{"formula": "Pca2₁ HfO₂ with La on 6.25% and Ta on 6.25% of the cation sites", "case": "clamped to the polar phase's (001) plane at +2% biaxial strain, in its own lowest orientation, one quasi-random Hf28La2Ta2O64 cell", "xc": "r²SCAN+rVV10", "ECN(O)": 3.2, "average length of bonds to O [angstrom]": 2.137}
{"formula": "Pca2₁ HfO₂ with Sr on 6.25% and Nb on 12.5% of the cation sites", "case": "stress-free, one quasi-random Hf26Nb4Sr2O64 cell", "xc": "r²SCAN+rVV10", "ECN(O)": 3.2, "average length of bonds to O [angstrom]": 2.119}
{"formula": "rocksalt-structured Zn₀.₆₇Mg₀.₃₃O with substitutional Zr (2.08% of cation sites) and charge-compensating cation vacancies (2.08% of cation sites)", "case": "stress-free, one quasi-random Zn30Mg16ZrO48 cell", "xc": "r²SCAN+rVV10", "ECN(O)": 5.8, "average length of bonds to O [angstrom]": 2.116}
{"formula": "Gd-doped polar orthorhombic Hf₀.₇₅Zr₀.₂₅O₂ (Pca2₁) with Gd on 6.25% of cation sites and charge-compensating vacancies on 1.56% of O sites", "case": "stress-free, one quasi-random Hf23Zr7Gd2O63 cell", "xc": "r²SCAN+rVV10", "ECN(O)": 3.4, "average length of bonds to O [angstrom]": 2.137}
{"formula": "Pca2₁ ZrO₂ with Ga on 3.12% and V on 3.12% of the cation sites", "case": "stress-free, one quasi-random Zr30GaVO64 cell", "xc": "r²SCAN+rVV10", "ECN(O)": 3.2, "average length of bonds to O [angstrom]": 2.117}
{"formula": "HfO₂ in the orthorhombic Pbcn structure with 6.25% Ba and 12.5% Nb substitution on the cation sublattice", "case": "stress-free, one quasi-random Hf26Nb4Ba2O64 cell", "xc": "r²SCAN+rVV10", "ECN(O)": 2.7, "average length of bonds to O [angstrom]": 2.070}